DFT results

(2×1)-reconstructed silicon (100) surface with one bromine atom bonded to each dimer atom, one impact of a neutral 50 eV Ar atom, incident along the normal, aimed at a point 0.1 Å from the highest atom, which is Br, on a line that passes 0.10 Å from Br 2.1 Å above the top and 0.70 Å from Si at the top, slab at 0 K, at the moment of the greatest force on the projectile by r2SCAN (remark: not checked against measurements; one trajectory, not a mean) => E_pot − E_pot(slab at rest, projectile at ∞) 34.94 eV
rearranged form of amorphous SiO2 with F, one impact of a neutral 50 eV Ar atom, incident along the normal, aimed at a point 0.1 Å from the middle of the widest gap between the top atoms, on a line that passes 1.84 Å from F 0.5 Å below the top and 1.56 Å from O 1.2 Å below the top, slab at 0 K, at the moment of the greatest force on the projectile by PBEsol on r2SCAN geometries (remark: not checked against measurements; one trajectory, not a mean; a learned potential made the glass) => E_pot − E_pot(slab at rest, projectile at ∞) 19.52 eV
clean (111) surface of platinum, one impact of a neutral 14.3 eV Xe atom, projectile launched 45° from the normal, aimed to miss one top-layer platinum atom by 0.94 Å and another by 1.90 Å, 0 K substrate, taken when the projectile feels the strongest force by r2SCAN (remark: not checked against measurements; one trajectory, not a mean) => E_pot − E_pot(slab at rest, projectile at ∞) 5.11 eV
clean (100) surface of tungsten, one impact of a neutral 8 eV He atom, incident along the normal, on a line that passes 1.45 Å from W at the top and 1.35 Å from W 1.5 Å below the top, slab at 0 K, at the moment of the greatest force on the projectile by r2SCAN+rVV10 on r2SCAN geometries (remark: not checked against measurements; one trajectory, not a mean) => E_pot − E_pot(slab at rest, projectile at ∞) 3.15 eV
two-dimensional MoS2 monolayer, one impact of a neutral 25 eV H atom, incident along the normal, aimed at a point 0.1 Å from the highest Mo atom, on a line that passes 1.77 Å from S at the top and 1.80 Å from S at the top, slab at 0 K, at the moment of the greatest force on the projectile by r2SCAN (remark: not checked against measurements; one trajectory, not a mean) => E_pot − E_pot(slab at rest, projectile at ∞) 24.51 eV
initially bare Cu(111), after adding 9.1 Cl per nm², one impact of a neutral 50 eV Ar atom, incident along the normal, aimed at a point 0.1 Å from the middle of the widest gap between the top atoms, on a line that passes 0.09 Å from Cu 0.5 Å below the top and 1.39 Å from Cu 2.5 Å below the top, slab at 0 K, at the moment of the greatest force on the projectile by r2SCAN (remark: not checked against measurements; the pseudopotentials make the closest collision's repulsion too high; one trajectory, not a mean) => E_pot − E_pot(slab at rest, projectile at ∞) 32.27 eV
(0001) surface of graphite, one impact of a neutral 66 eV Ar atom, incident along the normal, on a line that passes 0.70 Å from C at the top and 0.72 Å from C at the top, slab at 0 K, at the moment of the greatest force on the projectile by RPBE on r2SCAN geometries (remark: not checked against measurements; one trajectory, not a mean) => E_pot − E_pot(slab at rest, projectile at ∞) 27.02 eV
adsorbate-free monoclinic HfO2(-111), one impact of a neutral 35 eV Ar atom, incident along the normal, on a line that passes 0.80 Å from O 1.2 Å below the top and 1.59 Å from Hf 1.2 Å below the top, slab at 0 K, at the moment of the greatest force on the projectile by r2SCAN (remark: not checked against measurements; one trajectory, not a mean) => E_pot − E_pot(slab at rest, projectile at ∞) 16.72 eV